Compound	System	Method	Remark	Result
gaseous NiI	name: nickel monoiodide	B2GP-PLYP-D3(BJ)//ωB97X-D3(BJ)	not checked against measurements; probably a little low, as the bonds to iodine come out too short	vertical electron affinity 1.32 eV
gaseous AlBr	name: aluminium monobromide	B2GP-PLYP-D3(BJ)//ωB97X-D3(BJ)	not checked against measurements	vertical electron affinity 0.11 eV; adiabatic EA 0.22 eV; anion vertical electron detachment energy (VEDE) 0.31 eV
gaseous MnI(CO)	name: carbonyliodomanganese	PBE0-D3(BJ)//ωB97X-D3(BJ)	not checked against measurements; not a one-electron transition, so may not be a spectrum's first strong band; probably a little low, as the bonds to iodine come out too short	vertical electron affinity 1.02 eV
gaseous MnH(CO)2	name: dicarbonylhydridomanganese	ωB97M-V//ωB97X-D3(BJ)	not checked against measurements; a ground state's spin is unsure; spin-contaminated	vertical electron affinity 0.87 eV; adiabatic EA 1.24 eV